{"compound": "YAgTe2", "space_group": "P-3m1", "method": "LDA", "orientationally averaged effective hole mass (harmonic average) [m0]": 0.215}
{"compound": "MgZnC", "space_group": "P4/nmm", "system": "1 + 1 superlattice", "method": "TM", "orientationally averaged effective hole mass (harmonic average) [m0]": 0.227, "median ħω of optical transitions [eV]": 4.300}
{"compound": "Ag2ScInS4", "space_group": "P2221", "system": "2 + 2 superlattice", "method": "r²SCAN", "remark": "doubtful", "orientationally averaged effective hole mass (harmonic average) [m0]": 1.996}
{"compound": "scheelite-type CaMoO4", "space_group": "I41/a", "method": "r²SCAN", "orientationally averaged effective hole mass (harmonic average) [m0]": 2.155}
{"compound": "NbIrSi", "space_group": "F-43m", "method": "PBEsol", "remark": "doubtful", "orientationally averaged effective hole mass (harmonic average) [m0]": 0.377}
{"compound": "LiCaCl3", "space_group": "R3c", "method": "r²SCAN", "orientationally averaged effective hole mass (harmonic average) [m0]": 1.408}
{"compound": "Zn2In2As2SeS", "space_group": "Pm", "system": "1 + 1 superlattice", "method": "r²SCAN", "orientationally averaged effective hole mass (harmonic average) [m0]": 0.143}
{"compound": "SrLiCuO2", "space_group": "P-4m2", "system": "2 + 2 superlattice", "method": "HSE06", "remark": "doubtful: two programs disagree under PBEsol", "orientationally averaged effective hole mass (harmonic average) [m0]": 5.880}
{"compound": "HfAuGa", "space_group": "F-43m", "method": "PBEsol", "orientationally averaged effective hole mass (harmonic average) [m0]": 0.737, "arithmetic mean of the Voigt and Reuss shear moduli [GPa]": 56.10, "VRH-averaged elastic modulus E [GPa]": 148.2, "C11 [GPa]": 187.8, "C12 [GPa]": 113.0, "C44 [GPa]": 73.67}
{"compound": "B2SbP", "space_group": "Pmc21", "method": "PBEsol", "remark": "doubtful: the gap is so narrow that the bands may be inverted", "orientationally averaged effective hole mass (harmonic average) [m0]": 0.333}
{"compound": "YTaIr2Sb2", "space_group": "Pmn21", "method": "r²SCAN", "remark": "doubtful: the result may have an error that comes from the set-up or the analysis", "orientationally averaged effective hole mass (harmonic average) [m0]": 0.477}
{"compound": "Mg2Sn2SbPAs2", "space_group": "P1", "system": "1 + 1 superlattice", "method": "r²SCAN", "orientationally averaged effective hole mass (harmonic average) [m0]": 0.189}
{"compound": "TiGeO4", "space_group": "I41/amd", "method": "MS2", "remark": "doubtful", "orientationally averaged effective hole mass (harmonic average) [m0]": 1.378}
{"compound": "SnPbBiSbO4Cl2", "space_group": "Cm", "system": "2 + 2 superlattice", "method": "r²SCAN", "remark": "doubtful", "orientationally averaged effective hole mass (harmonic average) [m0]": 1.399}
{"compound": "ScN", "space_group": "P42/mnm", "method": "PBEsol", "orientationally averaged effective hole mass (harmonic average) [m0]": 1.644, "median ħω of optical transitions [eV]": 5.629}
{"compound": "BaCaSTe", "space_group": "P21/m", "method": "r²SCAN", "orientationally averaged effective hole mass (harmonic average) [m0]": 0.507}
{"compound": "Cs2LaScCd2S6", "space_group": "C2/m", "system": "1 + 1 superlattice", "method": "r²SCAN", "remark": "doubtful: two programs disagree under PBEsol", "orientationally averaged effective hole mass (harmonic average) [m0]": 1.284}
{"compound": "Zn2SnGeAs4", "space_group": "I-4", "system": "1 + 1 superlattice", "method": "SCAN", "remark": "doubtful: the gap is so narrow that the bands may be inverted", "orientationally averaged effective hole mass (harmonic average) [m0]": 0.051}
{"compound": "AgPN2", "space_group": "I-42d", "method": "PBEsol", "orientationally averaged effective hole mass (harmonic average) [m0]": 1.284}
{"compound": "AlGaTe3", "space_group": "Pmm2", "system": "2 + 2 superlattice", "method": "r²SCAN", "orientationally averaged effective hole mass (harmonic average) [m0]": 0.402, "median ħω of optical transitions [eV]": 4.832}
{"compound": "Ba2Sr2AgAuO4F2", "space_group": "Cm", "system": "2 + 2 superlattice", "method": "HLE17", "remark": "doubtful", "orientationally averaged effective hole mass (harmonic average) [m0]": 6.288}
{"compound": "MgPb2SnSe2S2", "space_group": "P21/m", "system": "2 + 2 superlattice", "method": "r²SCAN", "orientationally averaged effective hole mass (harmonic average) [m0]": 0.228}
{"compound": "Sc2Te3", "space_group": "I41md", "method": "HSE06", "remark": "doubtful", "orientationally averaged effective hole mass (harmonic average) [m0]": 1.411}
{"compound": "chalcopyrite MgSiAs2", "space_group": "I-42d", "method": "SCAN+rVV10", "orientationally averaged effective hole mass (harmonic average) [m0]": 0.263}